DFT results

Q: What does r²SCAN give for a Ga atom (bonded to 5 O; to 4 O without the defect; 3.37 Å from the defect) at interstitial H (charge -1; as a hydroxyl; nearest metals Zn at 2.4 Å, Zn at 2.4 Å, Zn at 2.5 Å, In at 2.7 Å and Ga at 2.8 Å) in amorphous InGaZnO4 (remark: such values missed their lab check; a learned potential made the glass; metals trap two of the electrons, and in HSE06 such forms are almost never as stable as charge +1; includes a lasting rearrangement of the glass)?
A: The ⁷¹Ga quadrupole coupling constant (C_Q) is 20.7 MHz and the η (EFG) is 0.44.

Task: estimate the LAK on r2SCAN geometries result for a Ga atom (bonded to 5 O; 3.19 Å from the defect) at an O vacancy holding two H (charge 0; as two H on metals; the missing O was bonded to 2 In and 1 Ga; nearest metals Ga at 1.9 Å, In at 2.1 Å, In at 2.2 Å, Ga at 3.6 Å and In at 3.7 Å) in indium gallium oxide (amorphous, 1 In per 1 Ga) (remark: such values missed their lab check; a learned potential made the glass).
Answer: ⁷¹Ga quadrupole coupling constant (C_Q) 10.2 MHz

Task: estimate the HSE06 on r2SCAN geometries result for a Ga atom (bonded to 4 O; 3.43 Å from the defect) (the higher in coupling of 2 such) at an O vacancy holding one H (charge -1; as H on metal; the missing O was bonded to 4 Ga; nearest metals Ga at 1.2 Å, Ga at 1.5 Å, Ga at 3.2 Å, Ga at 3.4 Å and Ga at 3.4 Å) in amorphous Ga2O3 (remark: such values missed their lab check; a learned potential made the glass; metals trap two of the electrons, and in HSE06 such forms are almost never as stable as charge +1).
Answer: ⁷¹Ga quadrupole coupling constant (C_Q) 10.0 MHz

Task: estimate the HSE06 on r2SCAN geometries result for a Ga atom (bonded to 4 O at 1.80 to 1.88 Å) (the higher in coupling of 2 such) in amorphous phase of In-Ga-Zn-O with 1:3:2 cation stoichiometry (quenched sample no. 4, free of defects) (remark: such values missed their lab check; a learned potential made the glass).
Answer: ⁷¹Ga quadrupole coupling constant (C_Q) 17.1 MHz

Task: estimate the LAK on r2SCAN geometries result for a Ga atom (with a share of the trapped electrons; neighbours O at 1.82, 2.00 and 2.01 Å; H at 2.18 Å; nearest metal Ga at 2.46 Å; 1.61 Å from the defect) at an O vacancy holding one H (charge -1; as H on metal; the missing O was bonded to 2 Ga and 1 Zn; nearest metals Ga at 1.6 Å, Ga at 1.7 Å, Zn at 2.1 Å, Zn at 2.6 Å and Zn at 3.5 Å) in amorphous Ga-Zn oxide (Ga:Zn = 1:2) (remark: such values missed their lab check; a learned potential made the glass; metals trap two of the electrons, and in HSE06 such forms are almost never as stable as charge +1).
Answer: ⁷¹Ga quadrupole coupling constant (C_Q) -34.0 MHz and η (EFG) 0.72